Q: What does r²SCAN give for MnGaAl3 intermetallic (R-3m)?
A: The density is 3.86 g/cm³, the energy above competing phases is 127 meV/atom, the cohesive energy is 3.42 eV/atom and the states at Fermi level is 0.26 per eV per atom.

Task: estimate the r2SCAN+rVV10 result for the lithium tin sulfide Li2SnS3 (C2/c).
Answer: bulk modulus 48 GPa

Task: estimate the derived from ABINIT (r2SCAN) and from the RPA on formation and cohesion (on r2SCAN's orbitals) result for B2 YRh.
Answer: disagreement between the RPA's formation energy and the functional's 0.008 eV per atom

Q: What does r²SCAN give for MnCoAl2 intermetallic (P4/mmm)?
A: The density is 5.62 g/cm³, the energy above competing phases is 20 meV/atom, the cohesive energy is 4.20 eV/atom and the states at Fermi level is 0.33 per eV per atom.

Task: estimate the r²SCAN result for Si(CN2)2(100) (Pn-3m).
Answer: surface energy 1.1 J/m²

Q: What does r²SCAN give for the yttrium antimonide Y5Sb3 (P63/mcm)?
A: The density is 6.08 g/cm³, the energy above competing phases is -17 meV/atom, the cohesive energy is 4.62 eV/atom and the states at Fermi level is 0.61 per eV per atom.

Task: estimate the r²SCAN result for the (01-12) facet of scandium titanium nitride Sc2TiN3 (P-3m1).
Answer: surface energy 1.4 J/m²

Task: estimate the r²SCAN result for the titanium tin oxide Ti2SnO6 (P42/mnm).
Answer: net magnetic moment 0.0 μB per atom